Calculated properties

r2SCAN on r2SCAN+rVV10 geometries predicts that a Ru atom (bonded to 4 O) of intact adsorbed RuO4 on Cl–Si(100)(2×1) with one Si–Cl bond per dimer atom (coverage 0.85 per nm²) (remark: at best metastable, as a reacted form is lower; a bond of the surface opens) has a ground-state Bader charge of Ru of 1.88 e.
DFT-r2SCAN predicts that wz-Al0.67Sc0.33N with O impurities on 12.5% of anion lattice sites, compensated by vacancies on 4.17% of cation lattice sites (stress-free, one quasi-random Al30Sc16N42O6 cell, single domain) (remark: the same calculation in r2SCAN+rVV10 missed its lab check) has a d33 of 21.1 pm/V, a d31 of -7.3 pm/V, a d15 of -2.2 pm/V and an effective thin-film piezoelectric constant d33,f, clamped in plane, along c of 12.37 pm/V.
PBEsol on r2SCAN+rVV10 geometries gives (Mg, La) co-substituted perovskite CaTiO3 (1 Mg on Ti sites and 2 La on Ca sites per 8 formula units) (lowest arrangement found, stress-free, space group P1, pseudocubic axes a ≤ b ≤ c) (remark: not checked against measurements) an average BEC of O along a of -2.95 e, a mean Born effective charge Z*bb of O of -2.93 e and a mean oxygen Born dynamical charge along c of -2.91 e.
rev-vdW-DF2 predicts that CH3NCCH adsorbed on Ru(10-11) has a Bader charge on the adsorbate (net) of -0.79 e, a Δφ on adsorption at 0.93 nm² per adsorbate of -0.84 eV and a top harmonic vibrational frequency of the adsorbed species of 3044 cm-1.
CCSD(T) with measured sublimation enthalpies and rev-vdW-DF2's formation energy of the solid gives the reaction Ti(N(CH3)2)3Cp(g) + Al(C2H5)3(g) → TiAl(s) + 7 C2H4(g) + 3 HCN(g) + 7/2 H2(g) a ΔrH(298 K) of 9.35 eV.
HSE06 ΔSCF on r2SCAN geometries gives an O atom (of a hydroxyl; neighbours Zn at 1.92 Å (which has 4 O), Zn at 2.07 Å (4 O), Zn at 2.09 Å (4 O); H at 0.997 Å; 1.0 Å from the defect) at interstitial H (charge +1; as a hydroxyl; nearest metals Zn at 2.3 Å, Zn at 2.4 Å, Zn at 2.5 Å, Zn at 2.7 Å and Zn at 3.0 Å) in amorphous GaZnO_x (Ga/Zn = 1/5) (remark: a learned potential made the glass; without the cell's charged background, about 0.2 eV higher per unit of positive charge) an O 1s chemical shift in binding energy, referenced to the average of all O sites in the defect-free film of 1.69 eV.
rev-vdW-DF2 gives an ordered monolayer of the thiol C6HF5S (R-SH → RS* + H*, R = pentafluorophenyl, H* on a surface anion) on adsorbate-free monoclinic HfO2(-111) surface (3.44 molecules per nm², 3 per cell) (remark: this kind of calculation missed its lab check; such tilts were far too large) a tail tilt ⟨θ⟩ from the surface normal of 43.3 °.
scalar-relativistic r2SCAN gives an isolated pair of neutral H and Bi atoms (lowest electronic state found, classical scattering by the repulsive part of the potential, by centre-of-mass energy) (remark: not checked against measurements) a transport cross-section σtr at E = 100 eV of 1.34 Å², a transport cross-section σtr at E = 300 eV of 0.648 Å², a transport cross-section σtr at E = 1000 eV of 0.250 Å² and a transport cross-section σtr at E = 3000 eV of 0.0907 Å².
PBEsol + Boltzmann transport with a constant relaxation time gives ScNi (#221) (r2SCAN structure) (remark: the same calculation in r2SCAN missed its lab check on Hall coefficients for a constant mean free path) a low-field ordinary Hall constant at 295 K (positive if hole-like) of -0.461 ×10⁻¹⁰ m³/C.
HSE06 ΔSCF on r2SCAN+rVV10 geometries gives a Pt atom (bonded to 4 O) of gaseous bis(acetylacetonato)platinum (Pt(acac)2) (isolated molecule) (remark: its lab check passed, but lacked some of these elements; less sure for a transition metal in a compound) a core-level Pt 4f7/2 binding-energy shift (relative to Pt bonded to 8 C in gaseous Pt(MeCp)Me3) of -0.55 eV.
RPBE on rescaled r2SCAN geometries gives an isolated [111] wire in vacuum, 1.73 nm in diameter, of Ta (tantalum) (#229) (37 atoms per repeat) (remark: this method missed its lab check on elements' work functions) a work function Φ of 4.20 eV.
ωB97M-V/SMD//B3LYP-D4 predicts that the first transition state in the aqueous oxidation of the Si-Ge bond of SiHF2-GeH3 (a cluster model of SiGe) by H2O2 (3 further explicit waters, etchant at 1 mol/L, multistep oxidation; at this point: Si-O forms and H transfer) has a WBI(Si–Ge_leaving) of 0.90, an IAO net charge q(Si) of the central atom of 1.33 e, an IAO charge on the leaving Ge of 0.14 e and a WBI of the forming Si–O bond of 0.36.
PBEsol + non-self-consistent spin-orbit coupling on rescaled r2SCAN geometries predicts that a free-standing (100) nanofilm (thickness 1.16 nm) of Ir (iridium) (#225) (6 atomic layers, with 6.7 O atoms/nm² adsorbed in an ordered layer on the top face, 300 K, current along [001]) (remark: not checked against measurements) has a ballistic-limit G/W of 17.2 G₀/nm, a ballistic conductance normalised to cross-sectional area of 1.16 ×10¹⁵ S/m², a ballistic G/A as a fraction of the bulk value of 0.594, a conductivity relative to bulk at the same constant relaxation time of 0.338 and a ballistic conductance normalised by that of the bare film for the same transport direction of 0.759.
transition-state theory on rev-vdW-DF2//r2SCAN+rVV10 gives the reaction O-H* + Ru(EtCp)2 → O-Ru(EtCp)* + EtCpH (Ru(EtCp)2 = bis(ethylcyclopentadienyl)ruthenium) at a full inhibitor layer of pyridine (bound by pyridine + H* → C5H6N*; 1.4 per nm²) on OH-terminated amorphous TiO2 (4.1 OH nm⁻²) (1.46 nm² cell, gas at 10 Pa) (remark: not checked against measurements; one patch of a glass that a learned potential made; the reference layer relaxed to a lower form; with estimated vibrations) a log10 of the net rate per site in s⁻¹ at 150 °C, ignoring competing reactions of -19.9, a log10 of the net rate per site in s⁻¹ at 250 °C, ignoring competing reactions of -16.4 and a log10 of the net rate per site in s⁻¹ at 350 °C, ignoring competing reactions of -14.0.
DFT-r2SCAN predicts that an ordered alloy with carbon at a site fraction x = 1/8 on the nitrogen sublattice of AlN (aluminum nitride) (#186) (wurtzite structure, neutral Al8N7C cell of symmetry Cm, in tension along [0001], other stresses relaxed) (remark: the cell distorts with no load, and only one orientation of that was followed; past the peak, where the crystal may have given way) has a deformation energy ΔE at 3.4% strain in tension of 8.6 meV atom⁻¹.
DFT (LDA) predicts that zb-AlN:Sc with Sc on 37.5% of cation sites (stress-free, one quasi-random Al30Sc18N48 cell) has an a-axis length of 4.515 Å.
harmonic transition-state theory on RPBE//rev-vdW-DF2 gives CCC* → C2* + C* on Al/Rh-terminated RhAl(110) a decadic logarithm of the forward rate coefficient in s⁻¹ at 200 °C of -0.8, a decadic logarithm of the forward rate coefficient in s⁻¹ at 300 °C of 1.7, a decadic logarithm of the forward rate coefficient in s⁻¹ at 400 °C of 3.4 and a log10 kb (s⁻¹ per site, unit coverages) at 300 °C of 3.1.
transition-state theory on optB88-vdW//r2SCAN+rVV10 gives tricarbonyl(trimethylenemethane)ruthenium adsorbed on a full inhibitor layer of acetic acid (bound by AcOH + OH* → C2H3O2* + H2O; 3.9 per nm²), less one molecule per cell, on amorphous Ta2O5 with 4.7 OH per nm² (1.27 nm² cell) (remark: not checked against measurements; one patch of a glass that a learned potential made; the slab has a lower form; with estimated vibrations) a kB T² d ln k_des/dT for molecular desorption at 250 °C of 1.27 eV, a log10 k_des (k_des in s⁻¹) for desorption of the intact molecule at 150 °C of 2.4, a log10 k_des (k_des in s⁻¹) for desorption of the intact molecule at 250 °C of 5.3 and a log10 k_des (k_des in s⁻¹) for desorption of the intact molecule at 350 °C of 7.3.
r2SCAN+rVV10 predicts that a freestanding ZrO2 membrane with (001) faces and 6 cation layers, derived from the monoclinic P21/c polymorph (at +3% biaxial strain, bare) (remark: not checked against measurements) has a mean Bader charge of the cations in cation layer 1, counted inward from the surface and averaged over the two faces of 2.60 e, a mean Bader charge of the cations in cation layer 2, counted inward from the surface and averaged over the two faces of 2.66 e and a mean Bader charge of the cations in cation layer 3, counted inward from the surface and averaged over the two faces of 2.67 e.
transition-state theory on r2SCAN+rVV10 gives the reaction Si-Si + NH3 → Si-NH2 + H-Si of one molecule with one Si-Si bond in hydrogenated amorphous silicon carbide (SiC:H) with 42% H (modelled as Si40C44H60) (at one 2.33 Å bond picked as typical, with the attacked Si bonded to 1 H, 1 C and 2 Si, and the leaving Si to 3 C and 1 Si at angles of 99°, 103° and 114° to the bond) (remark: not checked against measurements; the glass is a bond-switching model; other bonds change too; no tunnelling or back reaction) a log₁₀(k0/s⁻¹) at 25 °C, with the zero-point term absorbed into the prefactor k0 of 13.5, a log10 rate coefficient (s⁻¹, molecule already at the bond, 400 °C) of -0.5, a decadic logarithm of the rate in s⁻¹, normalised per bond, with the dissolved molecules in equilibrium with 1 bar of gas at 400 °C of -15.4, a log₁₀(k0/s⁻¹) at 400 °C, with the zero-point term absorbed into the prefactor k0 of 12.2, a log10 rate coefficient (s⁻¹, molecule already at the bond, 900 °C) of 4.5 and a decadic logarithm of the rate in s⁻¹, normalised per bond, with the dissolved molecules in equilibrium with 1 bar of gas at 900 °C of -6.5.
DFT-HSE06 predicts that a P_Si center in β-silicon nitride (charge 0, spin 1/2, about C1 symmetry, nucleus: Si with 4 N at 1.73 to 1.79 Å, 2.59 Å from the atom with the most spin) (remark: this charge is never the stable one; the isotropic part lacks core polarization) has a ²⁹Si A-tensor principal component of least magnitude of 9.17 MHz, a middle principal silicon-29 HFC value by magnitude of 9.60 MHz and a largest-magnitude principal value of the ²⁹Si hyperfine tensor of -15.9 MHz.
RPBE predicts that a single Co adatom on Cu(111) with 0.25 ML In substituted into the top layer (remark: the same calculation in r2SCAN+rVV10 missed its lab check on metal adatoms; the added element's arrangement is assumed) has an adatom adsorption energy, E_ads = E(slab+atom) − E(slab) − E(atom) of -2.651 eV.
DFT-r2SCAN gives a V_O-Ge_Al pair in α-alumina (charge -1, atom: O with 3 Al at 1.78 to 1.89 Å and 1 Ge at 2.14 Å, 2.1 Å from the defect) (remark: the vacancy's electrons may be shared out unevenly) a ground-state Bader charge of O of -1.61 e and a change in O Bader charge relative to the perfect crystal of 0.07 e.
harmonic transition-state theory on RPBE//rev-vdW-DF2 predicts that the splitting of surface-bound CH2NCH2 into surface-bound CH2NCH and one hydrogen adatom on the molybdenum/silicon-terminated (110) face of tetragonal MoSi2 has a decadic logarithm of the forward rate coefficient in s⁻¹ at 200 °C of 8.1, a decadic logarithm of the forward rate coefficient in s⁻¹ at 300 °C of 9.0, a decadic logarithm of the forward rate coefficient in s⁻¹ at 400 °C of 9.7 and a log10 kb (s⁻¹ per site, unit coverages) at 300 °C of 9.0.
ωB97M-V/SMD//B3LYP-D4 predicts that aqueous Si-O scission with HF2⁻ as the etching species (Si(OH)F2-OSiH3 cluster for SiO2) (1 further explicit water, etchant at 1 mol/L, associative path) (remark: this method missed its lab check; with so few waters the separated reactants lie too high, so the etchant seems too reactive) has an electronic complexation energy (reactant complex minus separated reactants) of -45.4 kJ/mol, a TS1 electronic energy relative to infinitely separated reactants (Si-F bond forming, H transferring) of -45.3 kJ/mol, a ΔE_elec of the intermediate (adduct) vs. separated reactants of -70.7 kJ/mol, a relative electronic energy of transition state 2 (Si-O scission and H transfer, separated reactants as zero) of -31.0 kJ/mol and an Eel(product complex) − Eel(separated reactants) of -86.4 kJ/mol.
DFT (LDA) predicts that RP-phase Sr2TiO4 ((001) film clamped to the lattice of SrVO3, space group I4/mmm, the ideal Ruddlesden-Popper cell's axes a ≤ b) (remark: the same calculation in PBEsol on the r2SCAN+rVV10 structure missed its lab check) has a high-frequency dielectric constant along a of 5.20, an ε∞ (E ∥ b) of 5.20 and a high-frequency dielectric constant along c of 4.82.
DFT (LDA) predicts that the antipolar Pbca phase of HfO2 with 6.25% of the cations replaced by Y, another 3.12% by Ti and 1.56% of the O atoms removed for charge compensation (stress-free, one quasi-random Hf29Y2TiO63 cell) (remark: not checked against measurements) has an energy relative to the polar o-phase (Pca2_1) of -14.1 meV per formula unit.
RPBE ΔSCF on r2SCAN+rVV10 geometries predicts that a surface Mo atom (bonded to O and 10 Mo, and to N of the adsorbate; 0.9 Å below the adsorbate-free surface's top heavy atom; one of 2 alike) beside intact adsorbed Hf(NMe2)4 on Mo(110)-(2×1) with 0.5 ML of O in threefold hollow sites (coverage 0.89 per nm²) (remark: its lab check passed, but had no case like this; partly dissociated, with a bond stretched by over 18%; at best metastable, as a reacted form is lower) has a Mo 3d5/2 core-level binding energy relative to EF (calibrated against one experimental peak) of 228.05 eV and a Mo 3d5/2 binding energy shift relative to the substrate peak of 0.15 eV.
DD-RSH-CAM gives a Ge_Cu center in cuprite cuprous oxide (remark: this charge state isn't settled) a r_min(Ge–O), charge state q = +1 of 1.88 Å, a magnitude of the Ge displacement from its lattice site for defect charge +1 of 0.69 Å, a r_min(Ge–O), charge state q = 0 of 2.10 Å, a magnitude of the Ge displacement from its lattice site for defect charge 0 of 0.14 Å, a r_min(Ge–O), charge state q = -1 of 1.71 Å and a magnitude of the Ge displacement from its lattice site for defect charge -1 of 0.43 Å.
RPBE//r2SCAN+rVV10 predicts that the etch step (*Ge)3Ge(OH) + HF(g) → (*Ge)2GeF(OH) + *GeH (HF breaking the Ge-Ge back bond) on H-covered Ge(111) with one adatom bound to each topmost Ge (1.25 nm² cell) (remark: r2SCAN+rVV10 missed its lab check on barriers; a structure isn't fully relaxed) has a transition-state energy relative to the separated reactants of 1.97 eV.
DFT-r2SCAN gives P-doped 3C-SiC (F-43m) with 3.7% of the Si sites substituted (1.8×10²¹ cm⁻³) (periodic array of neutral dopants, at the undoped r2SCAN lattice, no spin-orbit coupling) (remark: the same calculation in HSE06 missed its lab check) a m*e,opt of the undoped host in the RBA at matched carrier density of 0.381 m₀ and an unscreened plasma energy of the undoped host in the rigid-band approximation at the same electron concentration of 2.55 eV.
rev-vdW-DF2 gives the elementary step WI4* + * → WI3* + I* on tetragonal WSi2(112) with Si termination (remark: this method missed its lab check; the surface itself rearranges) a barrier height from the adsorbed reactant to the transition state of 0.06 eV.